Si-substituted wurtzite AlN (cation-site fraction 6.25%) with compensating cation vacancies (cation-site fraction 2.08%) ((0001) monodomain film, in-plane biaxial strain -2%, a single quasi-random Al44Si3N48 configuration) was studied in DFT-LDA (remark: not checked against measurements), where its elastic constant C11 equals 421 GPa, its elastic constant C12 equals 168 GPa, its elastic constant C13 equals 112 GPa, its elastic constant C33 equals 417 GPa and its elastic constant C44 equals 103 GPa.
Within PBE0-D3(BJ), gaseous TaCl5(NCMe) (NCMe: acetonitrile) is found to have a dipole moment of 7.92 D, a HOMO energy of -8.14 eV, a calculated HOMO-LUMO gap of 5.09 eV, a zero-point energy of 141.0 kJ/mol, a standard entropy at 298 K of 489 J/(mol K) and a harmonic wavenumber of the strongest infrared band of 357 cm-1.
the gas-phase dissociative ionization e⁻ + CHClI → CClI + H⁺ + 2 e⁻ was studied in ωB97M-V//ωB97X-D3(BJ) (remark: not checked against measurements), where its thermochemical threshold energy at 0 K equals 17.24 eV.
An In atom (bonded to 5 O; 3.76 Å from the defect) at an O vacancy holding one H (charge +1; as H on metal; the missing O was bonded to 3 In; nearest metals In at 2.0 Å, In at 2.2 Å, In at 2.5 Å, In at 3.2 Å and In at 3.7 Å) in amorphous form of In2O3 was studied in HSE06 on r2SCAN geometries (remark: such values missed their lab check, which had only other elements; a learned potential made the glass; the sign means little, as η is near 1), where its quadrupole coupling C_Q of ¹¹⁵In equals -207 MHz.
The (P_Si + P_Si) complex in α-quartz SiO2 (charge +1, spin 1/2, about C1 symmetry, nucleus: O with 1 P at 1.56 Å and 1 Si at 1.65 Å, 1.56 Å from the atom with the most spin) was studied in DD-PBE0 on HSE06 geometries (remark: this charge is never the stable one), where its isotropic ¹⁷O hyperfine coupling a equals -27.7 MHz, its axial ¹⁷O hyperfine coupling b (A∥ = a + 2b) equals -7.62 MHz, its quadrupole coupling eQVzz/h of ¹⁷O equals -7.91 MHz and its net spin on the atom (in its Voronoi cell) equals 0.041 electrons.
Within rev-vdW-DF2, the dissociation step *Si(CH3)3 → *Si(CH3)2 + *CH3 on the (0001) facet of Ru is found to have a Si-C distance in the transition state (breaking bond) of 2.21 Å, a magnitude of the transition state's imaginary frequency (rigid slab) of 136 cm-1, a net Bader charge on the adsorbate in the transition state of 0.18 e and a zero-point correction to the forward barrier of -0.02 eV.
gaseous Y(EtCp)3 (name: tris(ethylcyclopentadienyl)yttrium) was studied in ωB97X-D3(BJ), where its Hirshfeld charge on the Y atom equals 0.52 e, its least positive Hirshfeld charge on one ethylcyclopentadienyl ligand equals -0.18 e and its most positive Hirshfeld charge on one ethylcyclopentadienyl ligand equals -0.16 e.
Within TASK, O vacancy near the amorphous Al2O3/amorphous In3GaZn2O8 interface (1.1 Å from interface 1 in a-In3GaZn2O8, coordinated by 1 Ga, 1 In and 1 Zn) (remark: one site in one model; a metastable level in HSE06; the glass itself may hold the carrier; includes a wider rearrangement of the stack; not converged with the cell's size; the same calculation in HSE06 missed its lab check) is found to have a transition level above valence band of amorphous In3GaZn2O8 (+1/0) of 2.02 eV.
the gas-phase dissociation Ga(vinyl)2⁺ → Ga(vinyl) + C2H3⁺ was studied in ωB97M-V//ωB97X-D3(BJ) (remark: not checked against measurements), where its dissociation energy at 0 K equals 4.16 eV.
Within transition-state theory on r2SCAN+rVV10, the reaction Ru(tmm)(CO)3 → Ru(tmm)(CO)2* + CO (Ru(tmm)(CO)3 = tricarbonyl(trimethylenemethane)ruthenium) at a full inhibitor layer of benzenethiol (bound by PhSH + NH2* → C6H5S* + NH3; 3.4 per nm²) on amorphous Si3N4 with surface densities of 4.3 NH2 and 4.3 NH per nm² (1.16 nm² surface unit cell, gas-phase pressure of 10 Pa) (remark: not checked against measurements; a higher saddle may lie on the way; from a constrained structure, not a true saddle; its edge-sharing tetrahedra may be unusually reactive; one patch of a glass that a learned potential made; the slab has a lower form; with estimated vibrations) is found to have a log10 of the net rate per site in s⁻¹, ignoring competing reactions (150 °C) of -31.8, a log10 of the net rate per site in s⁻¹, ignoring competing reactions (250 °C) of -25.8 and a log10 of the net rate per site in s⁻¹, ignoring competing reactions (350 °C) of -21.6.
Within HSE06 on r2SCAN geometries, an O atom (bonded to 3 Ga; to 4 Ga without the defect; 2.96 Å from the defect) at interstitial H (charge +1; as a hydroxyl; nearest metals Ga at 2.5 Å, Ga at 2.6 Å, In at 2.7 Å, Ga at 2.7 Å and In at 2.9 Å) in amorphous indium-gallium oxide (1:2 In:Ga) (remark: such values missed their lab check; a learned potential made the glass; includes a lasting rearrangement of the glass) is found to have a quadrupole coupling C_Q of ¹⁷O of 4.51 MHz.
an isolated pair of neutral Br and Cd atoms (lowest electronic state found, spin-unrestricted) was studied in scalar-relativistic r2SCAN, where its expectation value of S² (1.3 Å apart) equals 0.75, its expectation value of S² (1.4 Å apart) equals 0.75, its expectation value of S² (1.5 Å apart) equals 0.75, its expectation value of S² (1.6 Å apart) equals 0.75, its expectation value of S² (1.8 Å apart) equals 0.75 and its expectation value of S² (2 Å apart) equals 0.75.
Within HSE, interstitial O in zinc-blende GaAs (space group F-43m) (charge -2) is found to have a distance from O to Ga (the 4 nearest Ga) of 2.06 Å, a stretching force constant between O and Ga (the 4 nearest Ga) of 2.0 eV/Å², a distance from O to As (the 6 nearest As) of 2.97 Å and a stretching force constant between O and As (the 6 nearest As) of 2.4 eV/Å².
a polycrystalline silver (fcc) interconnect line with a 1 nm insulating liner (trench twice as deep as wide, 295 K, diffuse walls, grain length three times the conductor's width) was studied in PBEsol + a Boltzmann-Landauer line model (remark: not checked against measurements; some of the line model's inputs missed their lab checks; the grain boundaries' resistance may not be converged; the grain boundaries' resistance may depend on the cell), where its resistance per length (12 nm wide trench) equals 348 Ω/μm.
A Zn atom (neighbours O at 1.97, 1.98, 1.99 and 2.09 Å; nearest metal Zn at 2.89 Å; 4.09 Å from the defect) at interstitial H (charge 0; as H on metal; nearest metals Zn at 1.7 Å, Ga at 3.0 Å, Zn at 3.4 Å, In at 3.4 Å and In at 3.5 Å) in In-Ga-Zn oxide (amorphous, 2:1:2 metal atomic ratio) was studied in r²SCAN (remark: a learned potential made the glass; the structure isn't a minimum in HSE06; this form is never the stable one in HSE06), where its net s spin on the atom (in its PAW sphere) equals -0.001 electrons, its net p spin on the atom (in its PAW sphere) equals 0.000 electrons and its net d spin on the atom (in its PAW sphere) equals 0.005 electrons.
Within DFT-LDA, layered hexagonal Al0.75Sc0.25N held planar, containing substitutional oxygen on 6.25% of anion sites compensated by vacancies on 2.08% of cation sites (σ = 0, single SQS configuration, Al35Sc12N45O3) (remark: not checked against measurements) is found to have an energy relative to the wurtzite phase of 74.4 meV per formula unit.
polar orthorhombic (Pca21) HfO2 with In on 6.25% of the cation sites and Nb on 6.25% of the cation sites (stress-free, one quasi-random Hf28In2Nb2O64 cell, single domain, axis 1 the long one and 3 along the polarization as counted from fluorite) was studied in HSE (remark: not checked against measurements), where its elastic constant C11 equals 340 GPa, its elastic constant C22 equals 410 GPa, its elastic constant C33 equals 402 GPa, its elastic constant C23 equals 131 GPa, its elastic constant C13 equals 93 GPa and its elastic constant C12 equals 132 GPa.
Within rev-vdW-DF2, gaseous CoC4O4 in the saturated vapor over solid Co2(CO)8 (molecular crystal, sp. gr. P21/m, Z(primitive) = 4) (remark: this method missed its lab check on differences between like compounds; melting and decomposition are ignored; this method overstates metal-organics' vapor pressures, on average over tenfold; this functional's sublimation energies depend on the pseudopotentials) is found to have a mole fraction (at the temperature where the vapor pressure is 1 Torr) of 8.6e-10.
Within PBEsol ΔSCF on r2SCAN+rVV10 geometries, a surface O atom (bonded to 3 Zn, and to Hf of the adsorbate; level with the adsorbate-free surface's top heavy atom; one of 2 alike) beside the adsorbed product of the step HfCl4 → HfCl3* + Cl* on clean (10-10) surface of wurtzite ZnO (adsorbate coverage of 0.75 per nm²) (remark: its lab check passed, but had no case like this; the product may have lower forms) is found to have a core-level O 1s binding energy (from the vacuum level of the adsorbate-free surface, calibrated to one measured line) of 536.11 eV and a core-level O 1s binding-energy shift (relative to the substrate's own line) of 0.50 eV.
Within r2SCAN+rVV10//rev-vdW-DF2, HI* → H* + I* on W(110) (remark: not checked against measurements) is found to have a reaction energy (each species adsorbed separately) of -2.66 eV.
Within ωB97M-V//r2SCAN+rVV10, the reaction Al* + CH3OH(g) → Al(OCH3)* + H* (on O) at a top Al atom (originally bonded to 3 O) on bare amorphous Al2O3 surface (surface area of 1.11 nm² per cell) (remark: not checked against measurements; one patch of a glass that a learned potential made) is found to have a reaction energy of the ligand's uptake of -1.93 eV.
the gas-phase dissociative ionization e⁻ + nHexNH2 → NH2CH2CH2CH2CH2⁺ (rearranged) + C2H5 + 2 e⁻ (parent molecule: hexylamine) was studied in r2SCAN-D4//ωB97X-D3(BJ), where its thermochemical threshold energy at 0 K equals 8.58 eV.
hexagonal Ga2Y (space group P6/mmm) (structure optimized with r2SCAN) was studied in LAK + Boltzmann transport with a constant mean free path (remark: the same calculation in r2SCAN missed its lab check; the lattice has imaginary phonons at 295 K in one or more functionals), where its ordinary weak-field Hall coefficient at 295 K (negative if electron-like) (field along a) equals 0.644 ×10⁻¹⁰ m³/C, its ordinary weak-field Hall coefficient at 295 K (negative if electron-like) (field along c) equals 1.63 ×10⁻¹⁰ m³/C and its ordinary weak-field Hall coefficient at 295 K (negative if electron-like) (averaged over directions) equals 0.971 ×10⁻¹⁰ m³/C.
The etch step (*Ge)3GeCl + H2O(g) → (*Ge)2GeCl(OH) + *GeH (H2O breaking the Ge-Ge back bond) on Ge(111), with one Cl on each top Ge atom (1.25 nm² cell) was studied in HSE06-D3(BJ)//r2SCAN+rVV10 (remark: not checked against measurements), where its adsorption energy before reaction (negative if bound) equals -0.12 eV and its reaction energy (from the separated reactants to the product) equals 1.21 eV.
A Zn atom (neighbours O at 1.90, 1.97, 2.01 and 2.07 Å; nearest metal Ga at 2.74 Å; 2.32 Å from the defect) at interstitial H (charge 0; as H on metal; nearest metals Zn at 1.8 Å, Zn at 2.3 Å, Zn at 2.4 Å, Ga at 2.7 Å and Ga at 2.8 Å) in amorphous gallium-zinc oxide (1:2 Ga:Zn) was studied in r²SCAN (remark: a learned potential made the glass; the structure isn't a minimum in HSE06; the isotropic part lacks core polarization; this form is never the stable one in HSE06), where its isotropic ⁶⁷Zn hyperfine coupling equals -13.3 MHz, its principal ⁶⁷Zn hyperfine value (smallest in size) equals -11.3 MHz, its principal ⁶⁷Zn hyperfine value (middle in size) equals -13.6 MHz and its principal ⁶⁷Zn hyperfine value (largest in size) equals -15.0 MHz.
Within r2SCAN+rVV10, a C atom (in C2H5S; bonded to 3 H and C) of reacted EtSH (split into C2H5S (on Hf) and H (on O)) on clean (-111) face of HfO2 in the monoclinic phase (adsorbate coverage of 0.76 per nm²) (remark: other products may be lower) is found to have a shortest bond length C-H of 1.09 Å, a longest bond length C-H of 1.10 Å, a bond length C-C of 1.52 Å and a height above the adsorbate-free surface's top heavy atom of 2.5 Å.
Within HSE, a Si dangling bond (backed by three C) near the interface of Al2O3 on 4H-SiC(0001) (0.9 Å into the 4H-SiC from interface 1, the Si face, (0001), of 4H-SiC against Al2O3) (remark: one site in one model; this method failed its lab check) is found to have an effective correlation energy U (charge 0) of 0.86 eV.
Within r²SCAN, Cu in the Mo Σ17 (530)[001] symmetric tilt GB (bcc) (substitutional at a Mo site 0.5 Å from the GB plane, one solute per 0.87 nm²) (remark: this method missed its lab check) is found to have a segregation energy from a substitutional site in bulk Mo (negative if bound) of -0.93 eV.
the gas-phase dissociation WO⁺ → W⁺ + O was studied in ωB97M-V//ωB97X-D3(BJ) (remark: not checked against measurements; includes a large, rough spin-orbit shift), where its dissociation energy at 0 K equals 6.81 eV.
Within ωB97M-V/SMD//B3LYP-D4, the cleavage of the Si–Si bond in the Si cluster model SiF3-SiH3 by HF in water (explicit solvation by 3 further H2O, 1 mol dm⁻³ etchant, by an associative mechanism) (remark: this method missed its lab check; a lower path may exist) is found to have a Gibbs energy barrier at 25 °C (largest rise from the reactants or any minimum reached first) of 102.9 kJ/mol, a log10 of the Eyring rate per bond in s⁻¹ (25 °C, 1 mol/L of etchant) of -5.2 and a log10 of the second-order Eyring rate constant per bond in L mol⁻¹ s⁻¹ (25 °C, dilute limit) of -5.2.
Within r²SCAN, an O atom (neighbours Ga at 1.83 Å (which has 4 O), Zn at 1.86 Å (4 O), In at 2.04 Å (5 O); 3.11 Å from the defect) at an O vacancy (charge 0; the missing O was bonded to 1 In and 3 Zn; nearest metals In at 1.2 Å, Zn at 2.0 Å, Zn at 2.4 Å, Zn at 2.8 Å and Zn at 3.3 Å) in amorphous In-Ga-Zn oxide (In:Ga:Zn = 3:1:1) (remark: such values missed their lab check; a learned potential made the glass) is found to have a quadrupole coupling C_Q of ¹⁷O of 5.09 MHz and a field-gradient asymmetry η of 0.26.
Within ωB97M-V//ωB97X-D3(BJ), gas-phase elimination of atomic oxygen from TaO(OH)3⁺ yielding Ta(OH)3⁺ (remark: not checked against measurements) is found to have a dissociation energy at 0 K of 4.20 eV.